Calculated properties

compound, space group, functional, result
Ag4Al7, "C2/m, #12", r²SCAN, bulk elastic modulus 100 GPa
FrBeCl3, "C2/m, #12", r2SCAN+rVV10, effective hole mass parallel to b 3.6 m₀; effective mass of holes at 6° to the ab-plane normal 7.5 m₀; effective hole mass along a direction 6° from the a axis 33 m₀
LiBa2Cu3Sb4, "P-4m2, #115", r²SCAN, ⟨q_Bader⟩(Li) 0.85 e; ⟨q_Bader⟩(Ba) 1.28 e; ⟨q_Bader⟩(Cu) -0.11 e; ⟨q_Bader⟩(Sb) -0.77 e
ScHfIr2, "I4/mmm, #139", r²SCAN, bulk elastic modulus 202 GPa
Pd4Au2Sn, "P1, #1", r²SCAN, occupation n_5p per Sn atom 2.5; occupied Sn 5p band centre relative to EF -4.30 eV
Rb4EuBr6, R-3c, r2SCAN+rVV10, ⟨q_Bader⟩(Rb) 0.85 e; ⟨q_Bader⟩(Eu) 1.49 e; ⟨q_Bader⟩(Br) -0.81 e
BiAuTe, "P3m1, #156", r2SCAN+rVV10, "plasma energy 5.27 eV; vF,rms 9.05 ×10⁵ m/s; ρλ 17.3 ×10⁻¹⁶ Ω m²; smallest principal plasma frequency 5.22 eV; plasma frequency along the direction where it is highest 5.36 eV; ρλ product along the best axis 16.5 ×10⁻¹⁶ Ω m²"
Sc2HfPt9, "P4/mmm, #123", r²SCAN, calculated energy band gap 0.00 eV
Ba4Cr2WMoO12, "R-3m, #166", r2SCAN+U, conduction-band effective mass parallel to the ab plane 1.2 m₀
Sc3GaO6, "R-3, #148", r²SCAN, conduction-band effective mass parallel to the ab plane 3.8 m₀; electron effective mass me* along the c direction 3.5 m₀
ThVB4, Cmmm, r²SCAN, ⟨q_Bader⟩(Th) 1.87 e; ⟨q_Bader⟩(V) 1.02 e; ⟨q_Bader⟩(B) -0.72 e
Cs2WBr4Cl2, "C2/m, #12", r2SCAN+U+rVV10, n-type DOS effective mass 4.0 m₀; effective density of states in the conduction band at room temperature 2e+20 per cm³; separation between the lowest conduction band and the next one of the same spin 1.02 eV; hole effective mass 3.2 m₀; valence band DOS mass 3.0 m₀; valence band effective density of states Nv at room temperature 1.3e+20 per cm³
CaZnGa4, "Cmcm, #63", r²SCAN, reflectance at 450 nm 72 %; reflectance at 550 nm 73 %; reflectance at 633 nm 75 %; reflectance at 650 nm 75 %
C8H5Cl2NO2S4, P-1, r2SCAN+rVV10 shifted to the HSE06 gap, long-wavelength index of refraction 1.98; high-frequency dielectric constant ε∞ 3.91; index of refraction at 589 nm 2.08; zero-frequency electronic birefringence Δn(0) 0.431; double refraction for 589 nm light 0.571; Abbe number Vd 9.5
β-Al2TiO5, Cmcm, HSE, calculated direct band gap 5.01 eV; calculated band-gap energy (incl. SOC) 4.75 eV
UNi2B2C, "I4/mmm, #139", r²SCAN, absolute local spin moment on U including SOC 1.38 μB
ZrPd6Ag, "P4/mmm, #123", r²SCAN, second-order elastic constant C11 257 GPa; second-order elastic constant C12 92.9 GPa; second-order elastic constant C13 155 GPa; second-order elastic constant C33 213 GPa; second-order elastic constant C44 88.1 GPa; second-order elastic constant C66 28.5 GPa
Cs2In2Bi2O, "C2/m, #12", r2SCAN+rVV10, mean Cs Bader volume 38.0 Å3; mean In Bader volume 24.9 Å3; mean Bi Bader volume 47.8 Å3; mean O Bader volume 18.2 Å3
CaRuAsF, "P4/nmm, #129", r²SCAN, "plasma energy 2.64 eV; vF,rms 4.40 ×10⁵ m/s; ρλ 32.3 ×10⁻¹⁶ Ω m²; smallest principal plasma frequency 0.17 eV; plasma frequency along the direction where it is highest 3.23 eV; ρλ product along the best axis 21.6 ×10⁻¹⁶ Ω m²"
Eu6TeO12, "R-3, #148", r²SCAN, occupation n_5p per Te atom 1.3; Te 5p-band center vs. VBM (occupied states) -5.93 eV; occupation n_2p per O atom 4.8; O 2p-band center vs. VBM (occupied states) -2.67 eV
Y2Pt3Ge, "R-3m, #166", r²SCAN, Y 4d partial density of states at the Fermi level per eV per Y atom 0.41; Pt 5d partial density of states at the Fermi level per eV per Pt atom 0.17; Ge 4s partial density of states at the Fermi level per eV per Ge atom 0.042; Ge 4p partial density of states at the Fermi level per eV per Ge atom 0.27
RbSrSbS4, "P21/m, #11", r2SCAN+rVV10, mean Rb Bader volume 28.5 Å3; mean Sr Bader volume 19.4 Å3; mean Sb Bader volume 18.1 Å3; mean S Bader volume 35.3 Å3
Sc4CuIn3, P4/mmm, r²SCAN, volume-specific absorption cross-section σ_abs/V of a small sphere in H₂O (400–700 nm) 16 μm²/μm³; volume-specific absorption cross-section σ_abs/V of a small sphere in H₂O (700–1350 nm) 6.6 μm²/μm³
CaLaMgAg, P4mm, r²SCAN, spontaneous magnetization 0.028 T; spin polarization ratio at the Fermi level 13 %